DFT results

corundum-type In2O3, (10-11) slab, 4.6 Å thick film / GGA-PBE / ionization energy: 5.87 eV; vs lab value: In2O3 (Ia-3): ionisation energy 8.15 eV
SnSiO4 [P-421m], (100) surface, 4.5 Å film / GGA-PBEsol / ionization energy: 7.77 eV
AlBAs2 [R3m, no. 160], (11-20) slab, 3.7 Å thick film / HSE / ionization energy: 5.97 eV
Cd2MgTe3 [P3m1, no. 156], (11-20) slab, 7.0 Å thick film / HSE / ionization energy: 5.93 eV
PbNa2O2 [P212121, no. 19], (010) slab, 6.8 Å thick film / r²SCAN / ionization energy: 3.83 eV
HfOS [P213, no. 198], (001) slab, 11.3 Å thick film / HSE06@PBE / ionization energy: 5.74 eV
Ge3Si3P4As2, 2D form / r²SCAN (remark: doubtful) / ionization energy: 5.75 eV
CuPt-type GaInP2, (11-20) slab, 6.1 Å thick film / HSE06@PBE / ionization energy: 5.71 eV
antifluorite K2O [Fm-3m, no. 225], (110) slab, 11.2 Å thick film / GGA-PBEsol / ionization energy: 2.52 eV
monoclinic GeAs [C2/m, no. 12], 2D form, layer number N = 1 / r2SCAN+D3(BJ) / ionization energy: 5.48 eV
GeSiO4 [P-421m, no. 113], (100) slab, 6.5 Å thick film / vdW-DF-C09 / ionization energy: 8.49 eV
Ga2SeS, sheet / DFT-LDA (remark: doubtful) / ionization energy: 6.38 eV
HfAgRbTe3 [P21/m, no. 11], (010) slab, 12.5 Å thick film / LAK / ionization energy: 4.79 eV
Zn2MgO3 [Imm2, no. 44], (010) slab, 19.6 Å thick film / PBE+D3 / ionization energy: 6.11 eV
3R-CuLaO2, (11-20) slab, 7.6 Å thick film / GGA-PBE / ionization energy: 3.58 eV
GaP [R-3m, no. 166], (11-20) slab, 3.9 Å thick film / PBE+D3(BJ) / ionization energy: 5.04 eV; vs lab value: GaP (F-43m): ionisation energy 5.83 eV (photothreshold)
orthorhombic MgSiN2 [Pna21, no. 33], (100) slab, 10.6 Å thick film / PBEsol+D3 / ionization energy: 4.67 eV
GaIn3N4 [Cm, no. 8], (010) slab, 3.4 Å thick film / GGA-PBEsol / ionization energy: 5.42 eV
Na3AsS4 [P-421c, no. 114], (001) slab, 10.8 Å thick film / GGA-PBEsol / ionization energy: 5.97 eV
GeSi3 [P3m1, no. 156], (11-20) slab, slab thickness 7.7 Å, H-passivated / HSE / ionization energy: 5.25 eV
AlGa4P5 [Imm2, no. 44], (100) slab, 5.8 Å thick film / PBE+D4 / ionization energy: 5.62 eV
Au2K2GeSe4, thin (010)-oriented layer, ca. 10 Å thick, in the ordered crystal's own setting, outermost Se sites occupied by Te / GGA-PBE / ionization energy: 5.03 eV
CdHgSSe [R3m], (11-20) surface, 8.4 Å film / PBE+D3 / ionization energy: 5.54 eV
Zn2Cd3Se4Te [Cm, no. 8], (010) slab, 6.5 Å thick film / GGA-PBE / ionization energy: 5.57 eV